Calculated properties

According to HLE17, PtSe2Te2V (P-3m1) has a magnetic moment of 0.26 μB per atom.
According to optB88-vdW, HfFe4Cu (F-43m) has a magnetic moment of 1.16 μB per atom.
At the PBEsol+SOC level, zinc vanadium selenide (Zn2VSe4) (I-4) shows a magnetic moment of 0.14 μB per atom.
According to PBEsol, gadolinium nickel lead germanide (Gd2Ni8PbGe) (Immm) has a magnetic moment of 1.19 μB per atom.
According to LDA, BaFeO6Te (P312) has a magnetic moment of 0.22 μB per atom.
At the r²SCAN level, Cu2F12SiSn (P-1) shows a magnetic moment of 0.12 μB per atom.
Experiment gives BiMnO3 (phase not stated) a saturation moment per atom of 0.72 μB (bulk, low temperature, per perovskite unit cell). According to HSE06, bismuth manganese trioxide (R3) (remark: not the ground state) has a magnetic moment of 0.20 μB per atom.
At the LDA level, chromium bismuth sulfide (CrBiS2) (R-3m) shows a magnetic moment of 0.00 μB per atom.
According to PBEsol, lithium iron selenide (LiFeSe2) (R-3m) has a magnetic moment of 0.25 μB per atom.
At the PBEsol level, the Y-Co-Zn compound Y4Co3Zn (Pmm2) (+0.5% (010) biaxial strain) shows a magnetic moment of 0.15 μB per atom.
At the SCAN level, indium titanium telluride (InTiTe2) (P4/mmm) shows a magnetic moment of 0.51 μB per atom.
According to PBEsol, cobalt gallium germanide (CoGaGe) (P4/nmm) (-1.2% (001) biaxial strain) has a magnetic moment of 0.14 μB per atom.
At the r²SCAN level, AsBaFeLaO6 (Cm) shows a magnetic moment of 0.40 μB per atom.
At the r²SCAN level, cobalt silicide (Co3Si) (Pm-3m) (opposite spins on successive (111) layers) shows a magnetic moment of 0.00 μB per atom.
At the PBEsol level, calcium ruthenium tantalum oxide (Ca2RuTaO6) (C2/m) shows a magnetic moment of 0.10 μB per atom.
At the PBEsol level, TiWAl10 (P312) (+1.5% biaxial strain in the (0001) plane, other dimensions held) (remark: doubtful) shows a magnetic moment of 0.04 μB per atom.